First-principles data

Calculations on a Ta atom (in Cl3Ta; bonded to 3 Cl, and to 4 Ta of the surface) of reacted TaCl5 (split into Cl3Ta (on Ta) and 2 × Cl (on Ta)) on Ta(110) (clean surface) (adsorbate coverage of 0.81 per nm²) with r2SCAN ΔSCF on r2SCAN+rVV10 geometries (remark: its lab check passed, but had no case like this; other products may be lower; less sure for a transition metal in a compound) yield a Ta 4f7/2 binding energy (referenced to the Fermi level, calibrated to one measured line) of 22.89 eV, a Ta 4f7/2 BE shift from the substrate signal of 1.32 eV, a Ta 4f7/2 initial-state shift vs. the substrate line of 1.57 eV and a final-state contribution to the Ta 4f7/2 core-level shift relative to the substrate peak of -0.25 eV. With RPBE ΔSCF on r2SCAN+rVV10 geometries, we obtain for a surface Ta atom (bonded to 5 N, and to Cl of the adsorbate; 0.5 Å below the adsorbate-free surface's top heavy atom; one of 4 alike) beside reacted GeCl4 (split into Cl2Ge (on Ta) and 2 × Cl (on Ta)) on distorted form of the adsorbate-free c-TaN(100) surface (adsorbate coverage of 0.65 per nm²) (remark: its lab check passed, but had no case like this; the thin slab distorts; the surface is metastable, as it has a lower form; the slab is probably too thin, so it may be 0.4 eV off; its calibration, in a metal, may not carry over; other products may be lower) a Ta 4f7/2 binding energy (referenced to the Fermi level, calibrated to one measured line) of 23.92 eV.